| crystal | symmetry | system | lab value | theory | remark | electron affinity χ [eV] |
|---|---|---|---|---|---|---|
| V2MnCoSb2 | R3m | (11-20) surface, 8.3 Å film | - | r2SCAN | doubtful | 4.25 |
| Sb2Se3 | Pnma | nanosheet, 2 layers | Sb2Se3 (Pnma): electron affinity = 4.15 eV | r2SCAN+D4 | - | 4.18 |